Computed values

a free-standing (11-20) film of 3 cation layers cut from α (corundum, R-3c) Al2O3, indexed on a 4.8 × 4.8 × 13.0 Å cell, bare / r2SCAN+rVV10 (remark: not checked against measurements; it may have no barrier to the lower form; only metastable) / mean bond length in cation layer 1 (counted from the surface, mean of both faces): 1.851 Å / mean bond length in cation layer 2 (counted from the surface, mean of both faces): 1.897 Å
alpha-quartz SiO2 (P3221), S on O's site next to a vacancy of O, net spin 1 μB at charge -1 and 0 μB at charge -2, in a metastable form at charge -1 / r2SCAN (remark: the same atoms are lower as another defect; it has rearranged away from the named sites; one vibration describes it poorly; from an extrapolated curve; such barriers missed their lab check, and real ones can be far lower) / Marcus capture barrier (electron capture at charge -1): 0.39 eV / Marcus capture barrier (hole capture at charge -2): 1.38 eV